DFT results

Formula & Case & Functional & Remark & Result \\
\hline
amorphous Si₃N₄ (NH₂: 4.3 nm⁻², NH: 4.3 nm⁻²) & surface N atom (bonded to 3 Si, and to Hf of the adsorbate; 1.5 Å below the adsorbate-free surface's top heavy atom) beside intact adsorbed HfCl4, 0.86 nm⁻² coverage & r²SCAN on r²SCAN+rVV10 geometries & one small patch, and a learned potential made the glass; the surface is metastable, as it has a lower form & Q_Bader of N (ground state) -2.23 e; QTAIM charge of N in the presence of the core hole, including the hole's charge -1.72 e \\
α-cristobalite SiO₂(101) surface with 4.9 single silanol groups per nm² & N atom (in C6H18HfMgN3O; bonded to 2 C and Hf; one of 2 alike) of the adsorbed product of the step Mg-O-H* + Hf(NMe2)4 → Mg-O-Hf(NMe2)3* + HNMe2 (earlier: MgCp2 binds at O-H and loses Cp as CpH, then H2O replaces the grafted group's Cp with OH, releasing CpH), 0.61 nm⁻² coverage & r²SCAN on r²SCAN+rVV10 geometries & the product may have lower forms & Q_Bader of N (ground state) -1.32 e; QTAIM charge of N in the presence of the core hole, including the hole's charge -1.20 e; screening electrons gained by the adsorbate with the core hole (Bader count, which overstates charge transfer) 0.05; spread of initial-state N 1s binding-energy shifts over like sites (maximum minus minimum) 0.08 eV \\